- H interstitial near the Ge(001) interface with GeO2, interface 1, 4.2 Å deep in Ge, 2 bonded Ge neighbours when charged +1, 1 when charged -1: r2SCAN meta-GGA (remark: one site in one model; shallow levels aren't counted; its rebonding leaves an atom further out short of a bond) preferred charge state for a Fermi level at the Ge valence-band edge 1 e, stable charge state with the Fermi level at the conduction band minimum of Ge -1 e
- Ge dangling bond (backed by two Ge and one O) with P in place of the Ge near the interface of HfO2 on Ge(001), distance from interface 2 0.3 Å, within Ge, underside (001) face adjoining HfO2: TASK (remark: one site in one model; shallow levels aren't counted; includes a wider rearrangement of the stack) preferred charge state for a Fermi level at the Ge valence-band edge 0.00 e, stable charge state with the Fermi level at the conduction band minimum of Ge -2 e